[r2SCAN meta-GGA] InGaZnO4 (amorphous, low density, 5.53 g/cm³), Zn atom (bonded to 4 O; 2.66 Å from the defect) at interstitial H (charge +1; as a hydroxyl; nearest metals In at 2.5 Å, Zn at 2.6 Å, In at 2.6 Å, Zn at 2.7 Å and Ga at 2.9 Å) (remark: such values missed their lab check; a learned potential made the glass; includes a lasting rearrangement of the glass): C_Q (e²qQ/h) of ⁶⁷Zn = -36.4 MHz, EFG asymmetry parameter η = 0.61